According to r2SCAN, the YGa/SiGe(001) interface has an interface energy of 0.03 J/m².
According to r2SCAN, the Zr/4H-SiC(0001) interface has an interface energy of -0.12 J/m².